formula	space group	system	functional	remark	result
L12 LaPd3	Pm-3m	-3% biaxial strain in the (001) plane, other dimensions held	PBE	-	mean Fermi velocity ⟨v_F⟩ 7.431 10⁵ m/s; E(ε) − E(0) 29.06 meV per atom; avg. in-plane stress (+ = tension) -8.810 GPa
B2 CoFe	-	-	LDA	doubtful	mean Fermi velocity ⟨v_F⟩ 3.148 10⁵ m/s